DFT results

[HSE] Ca₃LaAl₈ (R3m), point defect Ta_Ca (next to 12 Al, 3 Ca and 1 La), 8.33% Ta doping: average DOS within approximately ±0.4 eV of the Fermi level = 0.405 states/eV per atom
[DFT-LDA] NaPt₃O₄ (Pm3̄n), point defect Pd_Pt, 1 in every 12 substituted: average DOS within approximately ±0.4 eV of the Fermi level = 0.302 states/eV per atom